crystal & symmetry & system & theory & isotropic ¹⁷O HFCC [MHz] & ¹⁷O dipolar hyperfine coupling T (A∥ = a$_{iso}$ + 2T) [MHz] & ¹⁷O C$_{Q}$ [MHz] & Voronoi spin population of the atom [electrons] \\
\hline
alpha-aluminum oxide & - & (Ca$_{\mathrm{Al}}$–Hf$_{\mathrm{Al}}$) defect complex, charge +2, spin 1, about C1 symmetry, nucleus: O with 4 Al at 1.88 to 2.16 Å and 1 O at 2.13 Å, 7.15 Å from the atom with the most spin & PBEsol on HSE06 geometries & -17.4 & -31.2 & -5.97 & 0.388 \\
monoclinic HfO2 & P21/c & Sn on Hf's site next to Ti on Hf's site, charge -1, spin 1/2, about C1 symmetry, nucleus: O with 1 Ti at 2.02 Å and 2 Hf at 2.03 to 2.09 Å, 2.02 Å from the atom with the most spin & DD-PBE0 on HSE06 geometries & 4.51 & -1.84 & -1.08 & 0.010 \\